Simulation summary

Crystal & Space group & System & Theory & Remark & Result \\
\hline
bare Cu(111) & - & reaction Cl* + H* → HCl (ligand's removal by adsorbed hydrogen; following HCl → Cl* + H*), 0.88 nm² cell & transition-state theory on RPBE//r²SCAN+rVV10 & not checked against measurements & log10 of the rate constant of crossing the barrier in s⁻¹ (100 °C) -0.6; log10 of the rate constant of crossing the barrier in s⁻¹ (200 °C) 2.5; log10 of the rate constant of crossing the barrier in s⁻¹ (300 °C) 4.5; log10 of the rate constant of crossing the barrier in s⁻¹ (400 °C) 6.0 \\
aminated monoclinic HfO2(001), with 3.8 bridging NH2 and 3.8 bridging OH per nm² & - & O atom (bonded to C, and to Hf of the surface; accepting an H bond from O) of intact adsorbed hexafluoroacetylacetone (enol), coverage 0.95 per nm² & HSE06 ΔSCF on r²SCAN+rVV10 geometries & not checked against measurements; the surface is metastable, as it has a lower form; at best metastable, as a reacted form is lower; a bond of the surface opens & core-level O 1s binding-energy shift (relative to O bonded to C in gaseous Hhfac) -3.51 eV \\
dissociative electron capture by gaseous ScCl3(PH3) to form atomic chlorine and ScCl2(PH3)⁻ (a loose cluster of fragments) & - & - & CCSD(T)//ωB97X-D3(BJ) & not checked against measurements; spin-contaminated & thermochemical threshold energy at 0 K 4.58 eV \\
cubic ordered In0.25Al0.75P & #215 & Pt interstitial, an ordered alloy & DD-RSH-CAM & a lower state may be missing; spin-orbit coupling matters here, and is left out; less sure for a partly filled d or f shell; this method missed its lab check & transition level above valence band (+1/0) 0.70 eV; transition level below conduction band (+1/0) 1.84 eV \\
wurtzite AlN with Li on 12.5% of the cation sites and P on 12.5% of the cation sites & - & stress-free, one quasi-random Al36Li6P6N48 cell, uniform polarization reversal through the layered hexagonal structure & HSE06 on r²SCAN+rVV10 geometries & - & calculated band gap (at the transition state) 1.68 eV \\
one Cd atom on free-standing graphene with a divacancy whose 4 rim atoms are replaced by N and O in turn & - & - & r²SCAN+rVV10 & not checked against measurements & barrier to pass through the sheet from where it lands 1.31 eV \\
amorphous In-Zn oxide (In:Zn = 1:5) & - & Zn atom (bonded to 4 O; 2.97 Å from the defect) at interstitial H (charge +1; as a hydroxyl; nearest metals Zn at 2.4 Å, Zn at 2.5 Å, Zn at 2.5 Å, Zn at 2.6 Å and Zn at 2.6 Å) & LAK on r²SCAN geometries & such values missed their lab check; a learned potential made the glass; includes a lasting rearrangement of the glass & quadrupole coupling C_Q of ⁶⁷Zn -13.5 MHz \\
amorphous oxide with a metal composition of In:Ga:Zn = 1:1:4 & - & O atom (bonded to 1 In and 2 Zn; 3.32 Å from the defect) at an O vacancy holding one H (charge -1; as H on metal; the missing O was bonded to 1 In and 2 Zn; nearest metals Zn at 1.6 Å, Zn at 1.8 Å, In at 1.8 Å, In at 2.8 Å and Zn at 2.8 Å) & r²SCAN & such values missed their lab check; a learned potential made the glass; metals trap two of the electrons, and in HSE06 such forms are almost never as stable as charge +1; the sign means little, as η is near 1 & quadrupole coupling C_Q of ¹⁷O -3.81 MHz; field-gradient asymmetry η 0.91 \\